Computed values

glassy Ge<sub>0.08</sub>Se<sub>0.71</sub>S<sub>0.21</sub> by r2SCAN+rVV10 (remark: a learned potential made the glass) -> volumetric mass density 3.769 g cm⁻³, Young's modulus of elasticity 12.2 GPa, average atomic coordination 2.16, bond length (mean) 2.308 Å, E<sub>form</sub> 0.0193 eV/atom
glassy Cu<sub>0.68</sub>N<sub>0.32</sub> by r2SCAN meta-GGA (remark: a learned potential made the glass) -> volumetric mass density 5.951 g cm⁻³, average atomic coordination 8.11, bond length (mean) 2.404 Å, E<sub>form</sub> 0.451 eV/atom